Crystal; Symmetry; Theory; Result
CsTlTeF6; P3; r²SCAN shifted to the HSE06 gap; "ordinary-ray index of refraction at a wavelength of 589 nm 1.75; RI at 589 nm (along c) 1.68"
ordered HfSe1.5S1.5; Pm, #6; r²SCAN+rVV10 shifted to the HSE06 gap; "index of refraction at 589 nm for light polarized perpendicular to the ab-plane 2.89; refractive index along the a axis at 589 nm 3.54; refractive index n along [010] at λ = 589 nm 3.86"
Ag2PbSiS4; I222, #23; r²SCAN shifted to the HSE06 gap; "refractive index along the a axis at 589 nm 2.95; refractive index n along [010] at λ = 589 nm 2.90; RI at 589 nm (along c) 3.10"
Fr2Cu2F7; C2/m; r²SCAN shifted to the HSE06 gap; "refractive index at 589 nm normal to the bc plane 0.33; RI at 589 nm (along c) 1.59; refractive index n along [010] at λ = 589 nm 1.89"
indium monoiodide (InI); Cmcm, #63; r²SCAN+rVV10 shifted to the HSE06 gap; "refractive index along the a axis at 589 nm 3.40; refractive index n along [010] at λ = 589 nm 3.64; RI at 589 nm (along c) 4.20"
indium tin selenide In4SnSe7; Pc, #7; r²SCAN+rVV10 shifted to the HSE06 gap; "refractive index (589 nm, nearly ⊥ bc plane) 2.85; refractive index n along [010] at λ = 589 nm 2.87; refractive index at 7° from [001] at a wavelength of 589 nm 2.96"
sodium beryllium fluoride Na2Be2F7; C2/m, #12; r²SCAN shifted to the HSE06 gap; "refractive index n along [010] at λ = 589 nm 1.30; refractive index at 41° from [001] at a wavelength of 589 nm 1.33; principal refractive index at 589 nm (32° from a) 1.63"
sodium strontium rhenium nitride NaSr2ReN4; P2_1/m, #11; r²SCAN shifted to the HSE06 gap; "refractive index n along [010] at λ = 589 nm 2.31; refractive index at 589 nm approximately along c* 2.37; principal refractive index at 589 nm (5° from a) 2.42"
BaSrMnSe3; Cmcm; r²SCAN+rVV10 shifted to the HSE06 gap; "refractive index along the a axis at 589 nm 2.43; refractive index n along [010] at λ = 589 nm 2.37; RI at 589 nm (along c) 2.41"
C21H15FO; C2, #5; r²SCAN+rVV10 shifted to the HSE06 gap; "refractive index n along [010] at λ = 589 nm 1.80; refractive index at 33° from [001] at a wavelength of 589 nm 1.85; principal refractive index at 589 nm (53° from a) 2.26"
rhombohedral double perovskite Sr2CrOsO6; -; r²SCAN+U shifted to the HSE06 gap; "ordinary-ray index of refraction at a wavelength of 589 nm 2.49; RI at 589 nm (along c) 2.48"
Pa2Np2S7; Cm; r²SCAN shifted to the HSE06 gap; "refractive index n along [010] at λ = 589 nm 2.48; principal refractive index at 589 nm (45° from a) 2.62; refractive index at 15° from [001] at a wavelength of 589 nm 3.09"
potassium cobalt palladium bromide KCo2PdBr8; P-1, #2; r²SCAN+U+rVV10 shifted to the HSE06 gap; "refractive index at 589 nm approximately along c* 2.27; refractive index (589 nm, nearly ⊥ bc plane) 2.36; refractive index at 589 nm for light polarized at 10° to b 2.65"
Ba3Bi2(PO4)4; C2/c, #15; r²SCAN shifted to the HSE06 gap; "refractive index (589 nm, nearly ⊥ bc plane) 1.79; refractive index at 3° from [001] at a wavelength of 589 nm 1.83; refractive index n along [010] at λ = 589 nm 1.84"
TlCuCoCl5; P1; r²SCAN+U+rVV10 shifted to the HSE06 gap; "refractive index at 589 nm for light polarized at 40° to b 2.06; principal refractive index at 589 nm (26° from a) 2.24; refractive index at 3° from [001] at a wavelength of 589 nm 2.88"
bismuth platinum fluoride BiPtF7; P2_1/c, #14; r²SCAN shifted to the HSE06 gap; "refractive index n along [010] at λ = 589 nm 1.79; principal refractive index at 589 nm (17° from a) 1.82; refractive index at 45° from [001] at a wavelength of 589 nm 1.83"